4H-SiC in P63mc, B on C's site next to interstitial F, 4H polytype, charge -1, spin 1/2, on the quasi-cubic site of C, about Cs symmetry, nucleus: Si with 1 F at 1.88 Å, 3 C at 1.88 to 1.94 Å and 1 B at 2.03 Å, 2.03 Å from the atom with the most spin, mean of 2 alike by DD-PBE0 on HSE06 geometries (remark: this charge is never the stable one; the isotropic part lacks core polarization) -> ²⁹Si isotropic hf coupling (Axx + Ayy + Azz)/3 -58.0 MHz, silicon-29 dipolar hyperfine coupling constant (A∥ − A_iso)/2 -12.1 MHz
zinc-blende Si0.5Ge0.5 in F-43m, no. 216, manganese atom occupying a silicon lattice site, an ordered alloy, charge -2, spin 5/2, about Td symmetry, nucleus: Si with 4 Ge at 2.37 to 2.41 Å, 3.94 Å from the atom with the most spin, mean of 12 alike by HSE06 (remark: the isotropic part lacks core polarization) -> ²⁹Si isotropic hf coupling (Axx + Ayy + Azz)/3 -4.56 MHz, silicon-29 dipolar hyperfine coupling constant (A∥ − A_iso)/2 -0.37 MHz
beta-trisilicon tetranitride, hafnium atom occupying a silicon lattice site adjacent to a nitrogen monovacancy, charge -2, spin 1/2, on the N site with 3 Si at a mean 1.74 Å, about Cs symmetry, nucleus: Si with 3 N at 1.80 to 1.82 Å, 2.62 Å from the atom with the most spin, mean of 2 alike by r2SCAN on HSE06 geometries (remark: the isotropic part lacks core polarization) -> ²⁹Si isotropic hf coupling (Axx + Ayy + Azz)/3 55.6 MHz, silicon-29 dipolar hyperfine coupling constant (A∥ − A_iso)/2 -5.09 MHz
ferroelectric orthorhombic hafnium(IV) oxide, scandium atom occupying a hafnium lattice site adjacent to a silicon atom occupying a hafnium lattice site, charge 0, spin 1/2, about C1 symmetry, nucleus: Si with 6 O at 1.77 to 1.87 Å, part of the defect, 1.77 Å from the atom with the most spin by r2SCAN on HSE06 geometries (remark: a lower, rearranged state exists; the electron may be partly the host's own; the isotropic part lacks core polarization) -> ²⁹Si isotropic hf coupling (Axx + Ayy + Azz)/3 31.4 MHz, silicon-29 dipolar hyperfine coupling constant (A∥ − A_iso)/2 -0.47 MHz
sinoite (disilicon dinitride oxide), nickel atom occupying a silicon lattice site, charge -1, spin 3/2, about C1 symmetry, nucleus: Si with 1 O at 1.63 Å and 3 N at 1.69 to 1.73 Å, 3.05 Å from the atom with the most spin by DD-PBE0 on HSE06 geometries (remark: the isotropic part lacks core polarization) -> ²⁹Si isotropic hf coupling (Axx + Ayy + Azz)/3 -0.48 MHz, silicon-29 dipolar hyperfine coupling constant (A∥ − A_iso)/2 -0.39 MHz
diamond cubic elemental silicon in Fd-3m, no. 227, gold on a lattice site adjacent to an interstitial lithium atom, charge 0, spin 1, about C3v symmetry, nucleus: Si with 3 Si at 2.33 Å and 1 Au at 2.36 Å, 2.36 Å from the atom with the most spin by DD-PBE0 on HSE06 geometries (remark: the ground state is unsure; rough, as it's sensitive to the k-mesh; the isotropic part lacks core polarization) -> ²⁹Si isotropic hf coupling (Axx + Ayy + Azz)/3 13.6 MHz, silicon-29 dipolar hyperfine coupling constant (A∥ − A_iso)/2 0.78 MHz
zircon (ZrSiO4), nitrogen atom occupying an oxygen lattice site adjacent to a phosphorus atom occupying a silicon lattice site, charge +1, spin 1/2, about Cs symmetry, nucleus: Si with 4 O at 1.62 to 1.63 Å, 3.55 Å from the atom with the most spin, mean of 2 alike by PBEsol on HSE06 geometries (remark: the isotropic part lacks core polarization) -> ²⁹Si isotropic hf coupling (Axx + Ayy + Azz)/3 1.12 MHz, silicon-29 dipolar hyperfine coupling constant (A∥ − A_iso)/2 -0.29 MHz
α-quartz silicon(IV) oxide in P3221, no. 154, carbon atom occupying a silicon lattice site adjacent to a hafnium atom occupying a silicon lattice site, charge +1, spin 1/2, about C1 symmetry, nucleus: Si with 4 O at 1.60 to 1.62 Å, 3.38 Å from the atom with the most spin by HSE06 (remark: the isotropic part lacks core polarization) -> ²⁹Si isotropic hf coupling (Axx + Ayy + Azz)/3 1.33 MHz, silicon-29 dipolar hyperfine coupling constant (A∥ − A_iso)/2 -0.53 MHz
tetragonal HfSiO4 (hafnium(IV) silicate) in I41/amd, no. 141, nickel atom occupying a hafnium lattice site, charge -2, spin 1, about C2v symmetry, nucleus: Si with 4 O at 1.61 to 1.63 Å, 2.71 Å from the atom with the most spin by r2SCAN on HSE06 geometries (remark: the isotropic part lacks core polarization) -> ²⁹Si isotropic hf coupling (Axx + Ayy + Azz)/3 2.25 MHz, silicon-29 dipolar hyperfine coupling constant (A∥ − A_iso)/2 -0.64 MHz
hexagonal lanthanum sesquioxide in P-3m1, no. 164, silicon atom occupying a lanthanum lattice site adjacent to a lanthanum monovacancy, charge -1, spin 1/2, about C1 symmetry, nucleus: Si with 4 O at 1.63 to 1.68 Å and 1 La at 3.25 Å, part of the defect, 3.85 Å from the atom with the most spin by PBEsol on HSE06 geometries (remark: this charge is never the stable one; the isotropic part lacks core polarization) -> ²⁹Si isotropic hf coupling (Axx + Ayy + Azz)/3 0.33 MHz, silicon-29 dipolar hyperfine coupling constant (A∥ − A_iso)/2 -0.22 MHz
corundum (aluminum(III) oxide), carbon atom occupying an oxygen lattice site adjacent to a silicon atom occupying an aluminum lattice site, charge +2, spin 1/2, about C1 symmetry, nucleus: Si with 5 O at 1.78 to 1.92 Å and 1 C at 1.87 Å, part of the defect, 1.87 Å from the atom with the most spin by r2SCAN on HSE06 geometries (remark: the isotropic part lacks core polarization) -> ²⁹Si isotropic hf coupling (Axx + Ayy + Azz)/3 43.2 MHz, silicon-29 dipolar hyperfine coupling constant (A∥ − A_iso)/2 0.90 MHz
monoclinic ZrO2 in P21/c, Nb on Zr's site next to Si on Zr's site, charge 0, spin 1/2, about C1 symmetry, nucleus: Si with 4 O at 1.64 to 1.72 Å, part of the defect, 3.8 Å from the atom with the most spin by HSE06 (remark: the isotropic part lacks core polarization) -> ²⁹Si isotropic hf coupling (Axx + Ayy + Azz)/3 -3.32 MHz, silicon-29 dipolar hyperfine coupling constant (A∥ − A_iso)/2 -0.40 MHz